[r2SCAN-D4/SMD//B3LYP-D4] aqueous cleavage of the Si-O bond of Si(CH3)-O at a corner of the cage Si4O6, whose other corners bear H (a cluster model of a low-k organosilicate) by HF2⁻, extra explicit waters: 3, etchant: 1 M, mechanism: associative (remark: this method missed its lab check): ΔG‡(25 °C, largest rise from reactants or any earlier minimum) = 45.1 kJ/mol, lg(k/s⁻¹) per bond from Eyring theory at 25 °C and c(etchant) = 1 mol/L = 4.9
[ωB97M-V/SMD//B3LYP-D4] OH⁻-mediated In–Sb bond scission in the InSb model cluster InCl2(H2O)-SbH2 in water, hydrolysis in 1 M etchant with 3 extra explicit solvent waters (remark: this method missed its lab check; the metal has fewer neighbors than in many solids, so may react far more easily than its film; the metal may hold too few waters; ωB97M-V's barriers on metals are below measured ones): ΔG‡(25 °C, largest rise from reactants or any earlier minimum) = 121.6 kJ/mol, lg(k/s⁻¹) per bond from Eyring theory at 25 °C and c(etchant) = 1 mol/L = -8.5
[DLPNO-CCSD(T)/CBS//B3LYP-D4 plus ωB97M-V/SMD solvation] the aqueous cleavage of the Si-N bond of Si(NH2)2F-NH2 (a cluster model of silicon nitride) by HF, 3 further explicit waters, etchant at 1 mol/L, associative path (remark: this method missed its lab check; ωB97M-V's Si-N barriers are far below those from measured etch rates): ΔG‡(25 °C, largest rise from reactants or any earlier minimum) = 25.4 kJ/mol, lg(k/s⁻¹) per bond from Eyring theory at 25 °C and c(etchant) = 1 mol/L = 8.3
[LC-ωPBE-D3(BJ)/SMD//B3LYP-D4] the aqueous cleavage of the Ge-Ge bond of GeH2(GeH3)-GeH3 (a cluster model of germanium) by OH⁻ with N(CH3)4⁺, 3 further explicit waters, etchant at 1 mol/L, its parts already together, direct path with no adduct (remark: this method missed its lab check; ωB97M-V's barriers for Ge and SiGe are far above those from measured etch rates): ΔG‡(25 °C, largest rise from reactants or any earlier minimum) = 107.2 kJ/mol, log10 of the per-bond transition state theory rate in s⁻¹ at 25 °C with 1 M preformed etchant complex = -6.0
[PBE0-D3(BJ)/SMD//B3LYP-D4] hydrolysis of Si(OH)3–OSiH3 (a cluster mimicking SiO2) at the Si–O bond promoted by H3PO4(aq), microsolvated by 3 extra waters, 1 mol/L etchant, associative route, not the most favorable path found (remark: this method missed its lab check): ΔG‡(25 °C, largest rise from reactants or any earlier minimum) = 79.6 kJ/mol
[ωB97M-V/C-PCM//B3LYP-D4] the aqueous oxidation of the Ga-As bond of Ga(OH)2(H2O)-AsH2 (a cluster model of GaAs) by H2O2, 1 further explicit water, etchant at 1 mol/L, multistep oxidation (remark: this method missed its lab check; B3LYP-D4 and ωB97M-V disagree, so the saddle may be misplaced; probably too high, as this functional overestimates saddles with a long O-O bond; the metal has fewer neighbors than in many solids, so may react far more easily than its film; the metal may hold too few waters; ωB97M-V's barriers on metals are below measured ones): ΔG‡(25 °C, largest rise from reactants or any earlier minimum) = 113.6 kJ/mol, lg(k/s⁻¹) per bond from Eyring theory at 25 °C and c(etchant) = 1 mol/L = -7.1
[ωB97M-V/C-PCM//B3LYP-D4] aqueous reaction of HF2⁻ and NH4⁺ with Si(NH2)3-NH2 (a model cluster for Si3N4) that breaks the Si–N bond, associative alternative to the most favorable pathway found, 1 M etchant as a preformed complex, 3 added explicit waters (remark: this method missed its lab check; ωB97M-V's Si-N barriers are far below those from measured etch rates): ΔG‡(25 °C, largest rise from reactants or any earlier minimum) = 41.7 kJ/mol
[r2SCAN-D4/SMD//B3LYP-D4] Si–Ge bond cleavage in SiH2(GeH3)-GeH3 (a cluster model of SiGe) by HF in aqueous solution, extra explicit waters: 3, etchant: 1 M, mechanism: associative (remark: this method missed its lab check; ωB97M-V's barriers for Ge and SiGe are far above those from measured etch rates): ΔG‡(25 °C, largest rise from reactants or any earlier minimum) = 90.7 kJ/mol, lg(k/s⁻¹) per bond from Eyring theory at 25 °C and c(etchant) = 1 mol/L = -3.1
[PBE0-D3(BJ)/SMD//B3LYP-D4] oxidation of the In–Sb bond in the InSb cluster model In(OH)2(H2O)-SbH2 by H2O2 in aqueous solution, 3 additional explicit waters, etchant concentration 1 mol L⁻¹, via a stepwise oxidation mechanism, not the lowest route located (remark: this method missed its lab check; the metal has fewer neighbors than in many solids, so may react far more easily than its film; the metal may hold too few waters; ωB97M-V's barriers on metals are below measured ones): ΔG‡(25 °C, largest rise from reactants or any earlier minimum) = 101.3 kJ/mol
[r2SCAN-D4/SMD//B3LYP-D4] Zr–O bond cleavage in ZrF3-OZr(OH)3 (a cluster model of ZrO2) by H3PO4 in aqueous solution, explicit solvation by 3 further H2O, 1 mol dm⁻³ etchant, mechanism in which the metal first coordinates the new ligand (remark: this method missed its lab check; the metal has fewer neighbors than in many solids, so may react far more easily than its film; the metal may hold too few waters; ωB97M-V's barriers on metals are below measured ones; forms with a further bridge, which can be much lower, were left out): ΔG‡(25 °C, largest rise from reactants or any earlier minimum) = 58.5 kJ/mol, lg(k/s⁻¹) per bond from Eyring theory at 25 °C and c(etchant) = 1 mol/L = 2.5
[ωB97M-V/C-PCM//B3LYP-D4] the aqueous cleavage of the B-F bond of [BF3-F]⁻ by water, 3 further explicit waters, in pure water, direct path with no adduct (remark: this method missed its lab check): ΔG‡(25 °C, largest rise from reactants or any earlier minimum) = 145.9 kJ/mol, log10 of the pseudo-first-order Eyring rate constant per bond in s⁻¹ at 25 °C in pure water = -12.8
[LC-ωPBE-D3(BJ)/SMD//B3LYP-D4] the aqueous oxidation of the Si-Si bond of Si(OSiH3)2(SiH3)-SiH3 (a cluster model of silicon under its native oxide) by peracetic acid, 3 further explicit waters, etchant at 1 mol/L, multistep oxidation (remark: this method missed its lab check): ΔG‡(25 °C, largest rise from reactants or any earlier minimum) = 106.3 kJ/mol, lg(k/s⁻¹) per bond from Eyring theory at 25 °C and c(etchant) = 1 mol/L = -5.8
[LC-ωPBE-D3(BJ)/SMD//B3LYP-D4] aqueous oxidation of the Si-Si bond of SiH-Si at a corner of a ten-atom cage cut from silicon and capped with H, as on a (111) face (a cluster model of silicon) by HO2⁻, multistep oxidation in 1 M etchant with 3 extra explicit solvent waters (remark: this method missed its lab check): ΔG‡(25 °C, largest rise from reactants or any earlier minimum) = 71.7 kJ/mol, lg(k/s⁻¹) per bond from Eyring theory at 25 °C and c(etchant) = 1 mol/L = 0.2
[LC-ωPBE-D3(BJ)/SMD//B3LYP-D4] OH⁻-mediated cleavage of the Si–O bond of Si(OH)2-O in cyclic Si(OH)2O(SiH2O)2, a molecular model of strained SiO2, in water, microsolvated by 3 extra waters, 1 mol/L etchant, associative route, not the most favorable path found (remark: this method missed its lab check): ΔG‡(25 °C, largest rise from reactants or any earlier minimum) = 68.5 kJ/mol
[PBE0-D3(BJ)/SMD//B3LYP-D4] aqueous cleavage of the Si-Si bond of SiH(OSiH3)2-SiH3 (a cluster model of silicon's native oxide) by HF, microsolvated by 3 extra waters, 1 mol/L etchant, associative route, not the most favorable path found (remark: this method missed its lab check): ΔG‡(25 °C, largest rise from reactants or any earlier minimum) = 91.8 kJ/mol
[ωB97M-V/SMD//B3LYP-D4] cleavage of the Si-N bond in Si(OH)3-NH2 (Si3N4 cluster model) by aqueous F⁻ in the presence of NH4⁺, associative alternative to the most favorable pathway found, 1 M etchant as a preformed complex, 3 added explicit waters (remark: this method missed its lab check; ωB97M-V's Si-N barriers are far below those from measured etch rates): ΔG‡(25 °C, largest rise from reactants or any earlier minimum) = 41.6 kJ/mol
[ωB97M-V/C-PCM//B3LYP-D4] Si-C bond-breaking step in wet etching of low-k OSG (modeled by the Si(OH)3-CH3 cluster) by aqueous F⁻, extra explicit waters: 3, etchant: 1 M, mechanism: associative (remark: this method missed its lab check): ΔG‡(25 °C, largest rise from reactants or any earlier minimum) = 150.0 kJ/mol, lg(k/s⁻¹) per bond from Eyring theory at 25 °C and c(etchant) = 1 mol/L = -13.5
[r2SCAN-D4/SMD//B3LYP-D4] Si–Cl bond cleavage in SiCl3-Cl by HF in aqueous solution, extra explicit waters: 3, etchant: 1 M, mechanism: associative (remark: this method missed its lab check): ΔG‡(25 °C, largest rise from reactants or any earlier minimum) = 53.9 kJ/mol, lg(k/s⁻¹) per bond from Eyring theory at 25 °C and c(etchant) = 1 mol/L = 3.3
[ωB97M-V/C-PCM//B3LYP-D4] aqueous cleavage of the Ge-Ge bond of GeH2(GeH3)-GeH3 (a cluster model of germanium) by HO2⁻ (keeping its O-O bond), microsolvated by 3 extra waters, 1 mol/L etchant, associative route, not the most favorable path found (remark: this method missed its lab check; rough, as a constrained structure stands in for a saddle; ωB97M-V's barriers for Ge and SiGe are far above those from measured etch rates): ΔG‡(25 °C, largest rise from reactants or any earlier minimum) = 99.4 kJ/mol
[LC-ωPBE-D3(BJ)/SMD//B3LYP-D4] the aqueous cleavage of the Ge-O bond of Ge(OH)3-OSiH3 (a cluster model of SiGe's oxide) by NH3, 3 further explicit waters, etchant at 1 mol/L, associative path (remark: this method missed its lab check): ΔG‡(25 °C, largest rise from reactants or any earlier minimum) = 69.8 kJ/mol, lg(k/s⁻¹) per bond from Eyring theory at 25 °C and c(etchant) = 1 mol/L = 0.6
[LC-ωPBE-D3(BJ)/SMD//B3LYP-D4] Sn–O bond cleavage in Sn(OH)3-OSn(OH)3 (a cluster model of SnO2) by HBr in aqueous solution, extra explicit H2O: 3, etchant: 1 mol/L, preassociated, pathway: metal binds incoming ligand first (remark: this method missed its lab check; the metal has fewer neighbors than in many solids, so may react far more easily than its film; the metal may hold too few waters; ωB97M-V's barriers on metals are below measured ones; forms with a further bridge, which can be much lower, were left out): ΔG‡(25 °C, largest rise from reactants or any earlier minimum) = 50.2 kJ/mol, log10 of the per-bond transition state theory rate in s⁻¹ at 25 °C with 1 M preformed etchant complex = 4.0
[DLPNO-CCSD(T)/CBS//B3LYP-D4 plus ωB97M-V/SMD solvation] aqueous cleavage of the Si-O bond of SiF2-O in the ring SiF2O(SiH2O) (a cluster model of strained SiO2) by acid hydrolysis with H3O⁺, extra explicit waters: 3, etchant: 1 M, mechanism: associative (remark: this method missed its lab check; rough, as its top isn't a saddle; probably too high, as the hydronium must stay beside the bond): ΔG‡(25 °C, largest rise from reactants or any earlier minimum) = 38.1 kJ/mol, lg(k/s⁻¹) per bond from Eyring theory at 25 °C and c(etchant) = 1 mol/L = 6.1
[ωB97M-V/SMD//B3LYP-D4] Si–O bond cleavage in Si(OH)F2-OSiH3 (a cluster model of SiO2) by H2SO4 in aqueous solution, 3 additional explicit water molecules, 1 M preassociated etchant, associative pathway (remark: this method missed its lab check): ΔG‡(25 °C, largest rise from reactants or any earlier minimum) = 69.5 kJ/mol, log10 of the per-bond transition state theory rate in s⁻¹ at 25 °C with 1 M preformed etchant complex = 0.6
[ωB97M-V/SMD//B3LYP-D4] Si–O bond cleavage by H2O in the zirconium silicate cluster Si(OH)3-OZr(OH)3 in aqueous solution, extra explicit H2O: 3, medium: pure water, mechanism: associative (remark: this method missed its lab check; the metal has fewer neighbors than in many solids, so may react far more easily than its film; the metal may hold too few waters; forms with a further bridge, which can be much lower, were left out): ΔG‡(25 °C, largest rise from reactants or any earlier minimum) = 77.7 kJ/mol, log10 of the pseudo-first-order Eyring rate constant per bond in s⁻¹ at 25 °C in pure water = -0.8
[ωB97M-V/SMD//B3LYP-D4] the aqueous cleavage of the Si-Si bond of Si(GeH3)(SiH3)(OH)-SiH3 (a cluster model of SiGe) by F⁻, 3 further explicit waters, etchant at 1 mol/L, associative path (remark: this method missed its lab check): ΔG‡(25 °C, largest rise from reactants or any earlier minimum) = 64.5 kJ/mol, lg(k/s⁻¹) per bond from Eyring theory at 25 °C and c(etchant) = 1 mol/L = 1.5, dilute-limit log k at 25 °C (k = second-order Eyring rate constant per bond in M⁻¹ s⁻¹) = 1.5
[ωB97M-V/SMD//B3LYP-D4] Si-N bond breaking by H2O (H3PO4-assisted, aqueous, Si3N4 cluster model Si(NHSiH3)(NH2)2-NH2), extra explicit waters: 3, etchant: 1 M, mechanism: associative (remark: this method missed its lab check; ωB97M-V's Si-N barriers are far below those from measured etch rates): ΔG‡(25 °C, largest rise from reactants or any earlier minimum) = 27.0 kJ/mol, lg(k/s⁻¹) per bond from Eyring theory at 25 °C and c(etchant) = 1 mol/L = 8.1
[ωB97M-V/C-PCM//B3LYP-D4] HCl-mediated Si–N bond cleavage in the Si(NHSiH3)2(OH)-NHSiH3 cluster model of SiN_x in water, 1 mol dm⁻³ preassociated etchant, 3 further water molecules treated explicitly, direct adduct-free route, not the lowest-lying one located (remark: this method missed its lab check; ωB97M-V's Si-N barriers are far below those from measured etch rates): ΔG‡(25 °C, largest rise from reactants or any earlier minimum) = 48.8 kJ/mol
[PBE0-D3(BJ)/SMD//B3LYP-D4] aqueous cleavage of the Sn-O bond of Sn(CH3)(OH)2-OSn(OH)2CH3 (a cluster model of a tin-oxo resist) by HF2⁻, +3 explicit H₂O, c(etchant) = 1 mol/L, metal first coordinates the entering group, alternative to the most favorable path found (remark: this method missed its lab check; the metal has fewer neighbors than in many solids, so may react far more easily than its film; the metal may hold too few waters; ωB97M-V's barriers on metals are below measured ones; forms with a further bridge, which can be much lower, were left out): ΔG‡(25 °C, largest rise from reactants or any earlier minimum) = 35.6 kJ/mol
[ωB97M-V/SMD//B3LYP-D4] the aqueous cleavage of the Si-Si bond of Si(OH)3-SiH3 (a cluster model of silicon) by HF, 4 further explicit waters, etchant at 1 mol/L, an alternative to the lowest path found, associative path (remark: this method missed its lab check): ΔG‡(25 °C, largest rise from reactants or any earlier minimum) = 68.5 kJ/mol
[LC-ωPBE-D3(BJ)/SMD//B3LYP-D4] the aqueous cleavage of the Nb-N bond of NbO(OH)2-NHNbO(OH)2 (a cluster model of the oxidised surface of a nitride of Nb) by HF with H3O⁺, 3 further explicit waters, etchant at 1 mol/L, its parts already together, a path on which the metal first binds the new group (remark: this method missed its lab check; the metal has fewer neighbors than in many solids, so may react far more easily than its film; the metal may hold too few waters; ωB97M-V's barriers on metals are below measured ones; forms with a further bridge, which can be much lower, were left out): ΔG‡(25 °C, largest rise from reactants or any earlier minimum) = 44.7 kJ/mol, log10 of the per-bond transition state theory rate in s⁻¹ at 25 °C with 1 M preformed etchant complex = 5.0
[r2SCAN-D4/SMD//B3LYP-D4] Ge-O bond breaking by F⁻(aq) in GeO2 modeled as a Ge(OH)3-OGe(OH)3 cluster, extra explicit waters: 3, etchant: 1 M, mechanism: associative (remark: this method missed its lab check): ΔG‡(25 °C, largest rise from reactants or any earlier minimum) = 53.1 kJ/mol, lg(k/s⁻¹) per bond from Eyring theory at 25 °C and c(etchant) = 1 mol/L = 3.5
[LC-ωPBE-D3(BJ)/SMD//B3LYP-D4] the aqueous cleavage of the Ga-O bond of GaF2(H2O)-OGa(OH)2(H2O) (a cluster model of Ga2O3) by OH⁻, 3 further explicit waters, etchant at 1 mol/L, hydrolysis (remark: this method missed its lab check; the metal has fewer neighbors than in many solids, so may react far more easily than its film; the metal may hold too few waters; ωB97M-V's barriers on metals are below measured ones; forms with a further bridge, which can be much lower, were left out): ΔG‡(25 °C, largest rise from reactants or any earlier minimum) = 28.9 kJ/mol, lg(k/s⁻¹) per bond from Eyring theory at 25 °C and c(etchant) = 1 mol/L = 7.7